Q: What does LAK give for In₂SbBi (space group P4mm)?
A: The density of states within about 0.2 eV of the Fermi energy is 0.203 states/eV per atom and the Fermi velocity averaged over the Fermi surface is 6.807 10⁵ m/s.

Task: estimate the MS2 result for MoAg (space group Cmme).
Answer: density of states within about 0.2 eV of the Fermi energy 0.579 states/eV per atom and Fermi velocity averaged over the Fermi surface 5.767 10⁵ m/s

Task: estimate the PBE result for WC-type NbN (space group P-6m2) (under biaxial strain of +0.75% in the (11-20) plane).
Answer: density of states within about 0.2 eV of the Fermi energy 0.107 states/eV per atom, E_strain 2.530 meV atom⁻¹ and mean in-plane stress σ_∥ (positive = tensile) 5.138 GPa

Q: What does PBE give for Be₂TaVC₂ (space group P-6m2) (under biaxial strain of -0.75% in the (10-10) plane)?
A: The density of states within about 0.2 eV of the Fermi energy is 0.477 states/eV per atom, the E_strain is 1.518 meV atom⁻¹ and the mean in-plane stress σ_∥ (positive = tensile) is -3.695 GPa.

Q: What does PBE give for Zr2NbV2Re (space group C2/m) (+3% biaxial strain in the (010) plane)?
A: The density of states within about 0.2 eV of the Fermi energy is 1.153 states/eV per atom, the E_strain is 20.09 meV atom⁻¹ and the mean in-plane stress σ_∥ (positive = tensile) is 5.566 GPa.

Task: estimate the RPBE result for Pd₄SiGe (space group P-6m2).
Answer: density of states within about 0.2 eV of the Fermi energy 0.508 states/eV per atom

Task: estimate the LDA result for Nb₃Co₃Ge₂Si (space group P-62m) (under biaxial strain of -1% in the (10-10) plane).
Answer: density of states within about 0.2 eV of the Fermi energy 0.940 states/eV per atom and largest single-site spin moment (m_max) 0.003 Bohr magnetons

Q: What does rev-vdW-DF2 give for NiVN2Br2 (space group P-6m2)?
A: The density of states within about 0.2 eV of the Fermi energy is 0.852 states/eV per atom, the spin polarization P close to the Fermi level is -14.54 % and the largest single-site spin moment (m_max) is 1.172 Bohr magnetons.

Task: estimate the PBEsol result for FePdCo₂ (space group I4/mmm) (under biaxial strain of -2.4% in the (001) plane).
Answer: density of states within about 0.2 eV of the Fermi energy 0.944 states/eV per atom, Fermi velocity averaged over the Fermi surface 3.204 10⁵ m/s, spin polarization P close to the Fermi level -68.98 %, largest single-site spin moment (m_max) 2.755 Bohr magnetons, E_strain 13.60 meV atom⁻¹ and mean in-plane stress σ_∥ (positive = tensile) -8.183 GPa

Q: What does PBEsol give for Ni₃Sn (space group R-3m)?
A: The density of states within about 0.2 eV of the Fermi energy is 1.451 states/eV per atom, the Fermi velocity averaged over the Fermi surface is 1.767 10⁵ m/s, the spin polarization P close to the Fermi level is -59.39 % and the largest single-site spin moment (m_max) is 0.635 Bohr magnetons.

Task: estimate the RPBE result for ZrWMo₂N₄ (space group P2/m).
Answer: density of states within about 0.2 eV of the Fermi energy 0.461 states/eV per atom

Q: What does PBE give for InPb (space group Pm-3m)?
A: The density of states within about 0.2 eV of the Fermi energy is 0.503 states/eV per atom, the Fermi velocity averaged over the Fermi surface is 12.89 10⁵ m/s, the C11 is 35.47 GPa, the C12 is 39.83 GPa and the C44 is 12.12 GPa.

Task: estimate the PBE result for a sheet of SnZrSe2Te2.
Answer: density of states within about 0.2 eV of the Fermi energy 0.270 states/eV per atom

Task: estimate the PBEsol result for PdAuSn₄Sb₄ (space group C222) (+2.4% strain along the [010] axis, no transverse cell relaxation) (remark: doubtful).
Answer: density of states within about 0.2 eV of the Fermi energy 0.507 states/eV per atom and E_strain 4.295 meV atom⁻¹

Q: What does WC give for In₃Te₂S (space group P-3m1) ((0001)-plane biaxial strain: +1.5%, cell clamped out of plane)?
A: The density of states within about 0.2 eV of the Fermi energy is 0.448 states/eV per atom.

Task: estimate the PBE+rVV10L result for Ca2CuFeO4 (space group P4/mmm) (+3.6% biaxial strain in the (001) plane, other dimensions held).
Answer: density of states within about 0.2 eV of the Fermi energy 0.255 states/eV per atom, spin polarization P close to the Fermi level -41.63 %, largest single-site spin moment (m_max) 3.191 Bohr magnetons, E_strain 35.54 meV atom⁻¹ and mean in-plane stress σ_∥ (positive = tensile) 12.43 GPa